Calculated properties

* C15H10O2 [P-1]: BEEF-vdW calculated energy band gap 1.91 eV
* Ca2ZnNSb [P21/m], on the lattice of Sr2ZnNSb: HSE06 calculated energy band gap 1.05 eV